First-principles data

At the DD-PBE0 level, nitrogen incorporated in place of oxygen in an amorphous oxide of In, Ga and Zn in the atomic ratio 10:1:1 (at an O site originally bonded to In at 2.09 Å, In at 2.15 Å, In at 2.18 Å) (remark: a learned potential made the glass; not checked against measurements, and a related check on crystals missed; one site in one model) shows a reaction energy of filling the O vacancy (negative if favourable) (from ½N2, charge 0 when empty and -1 when filled, Fermi level at the conduction band minimum) of 0.62 eV and a reaction energy of filling the O vacancy (negative if favourable) (from ½N2, charge +2 when empty and -1 when filled, Fermi level at the conduction band minimum) of 0.42 eV.

According to r2SCAN+rVV10, the ML SnS$_{2}$/ML Ga$_{2}$S$_{3}$ vdW heterostructure (Ga$_{2}$S$_{3}$ in the polar α-In$_{2}$Se$_{3}$ phase) (1×1 on 1×1 cells, the polar layer strained to fit, as the polar layer's dipole switches from away from SnS2 to toward it) (remark: not checked against measurements) has a change in energy of 0.52 meV/Å², a change in the electrostatic potential step (vacuum above minus below) of 3.024 V, a change in the valence band offset (SnS2's edge minus the polar layer's) of -1.512 eV, a change in the conduction band offset (SnS2's edge minus the polar layer's) of -1.618 eV and a change in the mean electrostatic potential at SnS2's atoms relative to the polar layer's of 1.486 V.

According to r2SCAN-D4//PBE0-D3(BJ), the gas-phase reaction Ta(NEt2)5 + NH3 → Ta(NH2)(NEt2)4 + HNEt2 (remark: not checked against measurements) has a reaction enthalpy at 298 K of -10.6 kJ/mol.

At the r2SCAN ΔSCF on r2SCAN+rVV10 geometries level, a C atom (bonded to 2 H, C and Ru; one of 2 alike) of intact adsorbed tricarbonyl(2,3-dimethylbutadiene)ruthenium on bare, unpassivated (110) RuAl (coverage 1.00 per nm²) (remark: its lab check passed, but had no case like this; at best metastable, as a reacted form is lower) shows a core-level C 1s binding energy (from the Fermi level, calibrated to one measured line) of 283.65 eV.

According to ωB97X-D3(BJ), gaseous AlMe2(NiPr2)⁻ (doublet, anion of: (diisopropylamido)dimethylaluminium) (remark: the ion is at best metastable) has a Al-C distance (center to ligand) of 2.010 Å, a Al-N distance of 1.865 Å, a C-Al-C angle of 110 degrees, a smallest C-Al-N angle of 109 degrees and a largest C-Al-N angle of 113 degrees.

At the r2SCAN ΔSCF on r2SCAN+rVV10 geometries level, an N atom (in C8H25HfN4; bonded to H, 2 C and Hf; donating an H bond to O) of reacted Hf(NMe2)4 (turned into C8H25HfN4 (with H from the slab, on O)) on β-Si3N4(0001) with 6.0 OH and 6.0 NH per nm² (coverage 0.67 per nm²) (remark: its lab check passed, but had no case like this; the surface is metastable, as it has a lower form; other products may be lower) shows a core-level N 1s binding energy (from the vacuum level of the adsorbate-free surface, calibrated to one measured line) of 405.75 eV, a core-level N 1s binding-energy shift (relative to the substrate's own line) of 2.92 eV, an initial-state part of the N 1s shift (relative to the substrate's own line) of 2.03 eV and a final-state (screening) part of the N 1s shift (relative to the substrate's own line) of 0.89 eV.

At the rev-vdW-DF2 level, substitutional W at a site 4.2 Å below the Ru(0001) surface shows a height of W above the clean surface's top atoms of -4.18 Å, a displacement of W from the lattice site of 0.01 Å, a distance from W to the nearest Ru of 2.66 Å, a Bader charge of W of 0.80 e and a largest displacement of a host atom of 0.03 Å.

According to r2SCAN ΔSCF on r2SCAN+rVV10 geometries, a C atom (in C5H7O2; bonded to 3 H and C; one of 2 alike) of reacted acetylacetone (enol) (split into C5H7O2 (on Hf) and H (on N)) on amino-functionalized (001) facet of monoclinic-phase HfO$_{2}$, carrying 3.8 NH$_{2}$ bridges and 3.8 OH bridges per nm² (coverage 0.95 per nm²) (remark: not checked against measurements; the surface is metastable, as it has a lower form; other products may be lower) has a core-level C 1s binding-energy shift (relative to C bonded to 3 H and C in gaseous Hacac, 1.50 Å from its heavy neighbour) of -0.85 eV, an initial-state part of the C 1s shift (relative to C bonded to 3 H and C in gaseous Hacac, 1.50 Å from its heavy neighbour) of 0.40 eV and a final-state (screening) part of the C 1s shift (relative to C bonded to 3 H and C in gaseous Hacac, 1.50 Å from its heavy neighbour) of -1.25 eV.